DFT results

Crystal  Symmetry  Method  Remark  Result
monoclinic Sn<sub>6</sub>S<sub>3</sub>SeTe<sub>2</sub>  No. 12  PET-OMat-S (machine-learned potential)  -  shear modulus (Hill average) 21.80 GPa; Young's modulus (Hill average) 56.47 GPa; Poisson's ratio (Hill average) 0.295; longitudinal speed of sound in a polycrystal 3.640 km/s; transverse speed of sound in a polycrystal 1.962 km/s; elastic Debye temperature 214.9 K
trigonal LiAgCu  No. 156  SevenNet-l3i5 (machine-learned potential)  -  shear modulus (Hill average) 22.44 GPa; Young's modulus (Hill average) 60.92 GPa; elastic constant C11 127.5 GPa; elastic constant C12 67.26 GPa; elastic constant C13 41.35 GPa; elastic constant C33 99.83 GPa
rhombohedral BaCaS<sub>2</sub>O<sub>8</sub>  No. 148  MACE-MPA-0 (machine-learned potential)  -  shear modulus (Hill average) 23.54 GPa; Young's modulus (Hill average) 59.78 GPa; elastic constant C11 77.47 GPa; elastic constant C12 30.04 GPa; elastic constant C13 30.99 GPa; elastic constant C33 55.16 GPa
LiFeTi2O6  R3  Hartree-Fock  not the ground state  shear modulus (Hill average) 103.5 GPa; Young's modulus (Hill average) 261.7 GPa; elastic constant C11 378.7 GPa; elastic constant C12 145.5 GPa; elastic constant C13 81.97 GPa; elastic constant C33 311.0 GPa
hexagonal Hf<sub>4</sub>AuC<sub>2</sub>S  No. 187  MACE-MPA-0 (machine-learned potential)  -  shear modulus (Hill average) 82.10 GPa; Young's modulus (Hill average) 211.0 GPa; elastic constant C11 287.9 GPa; elastic constant C12 104.1 GPa; elastic constant C13 110.5 GPa; elastic constant C33 250.5 GPa
monoclinic KAlS<sub>2</sub>  No. 15  PBEsol  -  shear modulus (Hill average) 9.65 GPa; Young's modulus (Hill average) 24.53 GPa; Poisson's ratio (Hill average) 0.271; longitudinal speed of sound in a polycrystal 3.860 km/s; transverse speed of sound in a polycrystal 2.163 km/s; elastic Debye temperature 241.3 K
monoclinic ZnC<sub>4</sub>H<sub>4</sub>Se<sub>2</sub>S<sub>2</sub>  No. 5  PET-MAD-S 1.6 (machine-learned potential)  -  shear modulus (Hill average) 9.95 GPa; Young's modulus (Hill average) 25.00 GPa; highest zone-centre vibration of the computed cell 3052 cm⁻¹; energy of mixing from ZnC4H4S4 and ZnC4H4Se4 in the C2 structure 2.9 meV/atom; Poisson's ratio (Hill average) 0.257; longitudinal speed of sound in a polycrystal 3.542 km/s
ScBa2TaO6  Amm2  PBEsol  -  shear modulus (Hill average) 85.09 GPa; Young's modulus (Hill average) 213.1 GPa; Poisson's ratio (Hill average) 0.252; longitudinal speed of sound in a polycrystal 5.986 km/s; transverse speed of sound in a polycrystal 3.446 km/s; elastic Debye temperature 474.7 K
rhombohedral TlSiP  No. 160  PBEsol  -  shear modulus (Hill average) 34.36 GPa; Young's modulus (Hill average) 87.32 GPa; elastic constant C11 108.4 GPa; elastic constant C12 41.34 GPa; elastic constant C13 33.30 GPa; elastic constant C33 140.6 GPa
tetragonal VRh<sub>2</sub>Pt  No. 123  PET-OMAD-S (machine-learned potential)  -  shear modulus (Hill average) 157.8 GPa; Young's modulus (Hill average) 395.8 GPa; elastic constant C11 424.0 GPa; elastic constant C12 182.8 GPa; elastic constant C13 191.9 GPa; elastic constant C33 434.4 GPa
rhombohedral HgIn<sub>4</sub>P<sub>4</sub>Se  No. 160  PET-OMat-S (machine-learned potential)  -  shear modulus (Hill average) 26.38 GPa; Young's modulus (Hill average) 68.19 GPa; elastic constant C11 95.18 GPa; elastic constant C12 35.39 GPa; elastic constant C13 30.81 GPa; elastic constant C33 108.2 GPa
monoclinic PbCd<sub>4</sub>S<sub>3</sub>Se<sub>2</sub>  No. 12  PET-OMat-S (machine-learned potential)  -  shear modulus (Hill average) 27.22 GPa; Young's modulus (Hill average) 70.43 GPa; Poisson's ratio (Hill average) 0.294; longitudinal speed of sound in a polycrystal 3.785 km/s; transverse speed of sound in a polycrystal 2.045 km/s; elastic Debye temperature 238.1 K
tetragonal CdHgZn<sub>2</sub>S<sub>4</sub>  No. 111  PET-OMAD-S (machine-learned potential)  -  shear modulus (Hill average) 24.04 GPa; Young's modulus (Hill average) 64.45 GPa; elastic constant C11 84.88 GPa; elastic constant C12 56.64 GPa; elastic constant C13 58.57 GPa; elastic constant C33 89.28 GPa
InAlGa2Sb4  Amm2, #38  LDA  -  shear modulus (Hill average) 29.63 GPa; Young's modulus (Hill average) 75.00 GPa; Poisson's ratio (Hill average) 0.265; Vickers hardness (empirical estimate) 4.475 GPa; longitudinal speed of sound in a polycrystal 4.135 km/s
Y2AgHgGa4Al2  C222  PET-OMat-S (machine-learned potential)  -  shear modulus (Hill average) 33.45 GPa; Young's modulus (Hill average) 87.38 GPa; highest zone-centre vibration of the computed cell 283.0 cm⁻¹; energy of mixing from YAgGa2Al and YHgGa2Al in the I-4m2 structure -9.715 meV/atom; Poisson's ratio (Hill average) 0.306; longitudinal speed of sound in a polycrystal 4.184 km/s
tetragonal Zr<sub>8</sub>FeNi<sub>3</sub>  No. 89  MACE-MPA-0 (machine-learned potential)  -  shear modulus (Hill average) 28.68 GPa; Young's modulus (Hill average) 79.63 GPa; highest zone-centre vibration of the computed cell 213.2 cm⁻¹; energy of mixing from Zr2Ni and Zr2Fe in the I4/mcm structure -1.336 meV/atom; Poisson's ratio (Hill average) 0.388; longitudinal speed of sound in a polycrystal 4.691 km/s
tetragonal CaAgGa<sub>2</sub>Ge  No. 107  MACE-MPA-0 (machine-learned potential)  -  shear modulus (Hill average) 18.11 GPa; Young's modulus (Hill average) 48.79 GPa; elastic constant C11 64.92 GPa; elastic constant C12 38.75 GPa; elastic constant C13 44.88 GPa; elastic constant C33 110.8 GPa
orthorhombic Ti<sub>3</sub>VCN  No. 44  MACE-MPA-0 (machine-learned potential)  -  shear modulus (Hill average) 92.13 GPa; Young's modulus (Hill average) 235.3 GPa; Poisson's ratio (Hill average) 0.277; longitudinal speed of sound in a polycrystal 7.868 km/s; transverse speed of sound in a polycrystal 4.368 km/s; elastic Debye temperature 621.8 K
hexagonal LaGdCo<sub>6</sub>B<sub>4</sub>  No. 191  r2SCAN  doubtful  shear modulus (Hill average) 126.1 GPa; Young's modulus (Hill average) 313.9 GPa; elastic constant C11 387.1 GPa; elastic constant C12 111.1 GPa; elastic constant C13 130.5 GPa; elastic constant C33 325.4 GPa
tetragonal YNiCdSi<sub>2</sub>  No. 119  MACE-MPA-0 (machine-learned potential)  -  shear modulus (Hill average) 53.34 GPa; Young's modulus (Hill average) 136.4 GPa; elastic constant C11 168.1 GPa; elastic constant C12 65.54 GPa; elastic constant C13 67.53 GPa; elastic constant C33 188.2 GPa
tetragonal Ti<sub>3</sub>Ru<sub>2</sub>Au  No. 123  PET-OMAD-S (machine-learned potential)  -  shear modulus (Hill average) 67.87 GPa; Young's modulus (Hill average) 180.6 GPa; elastic constant C11 299.4 GPa; elastic constant C12 107.8 GPa; elastic constant C13 141.2 GPa; elastic constant C33 227.1 GPa
tetragonal K<sub>2</sub>Na<sub>2</sub>SeTe  No. 99  PET-MAD-S 1.6 (machine-learned potential)  -  shear modulus (Hill average) 12.31 GPa; Young's modulus (Hill average) 30.79 GPa; elastic constant C11 42.75 GPa; elastic constant C12 4.93 GPa; elastic constant C13 14.22 GPa; elastic constant C33 33.11 GPa
Sn4Ge3PbSi2  R3m  PET-OMAD-S (machine-learned potential)  -  shear modulus (Hill average) 22.30 GPa; Young's modulus (Hill average) 58.23 GPa; elastic constant C11 81.19 GPa; elastic constant C12 34.86 GPa; elastic constant C13 30.80 GPa; elastic constant C33 94.65 GPa
orthorhombic YSeO  No. 64  SevenNet-l3i5 (machine-learned potential)  -  shear modulus (Hill average) 38.84 GPa; Young's modulus (Hill average) 100.6 GPa; Poisson's ratio (Hill average) 0.294; longitudinal speed of sound in a polycrystal 4.915 km/s; transverse speed of sound in a polycrystal 2.653 km/s; elastic Debye temperature 333.7 K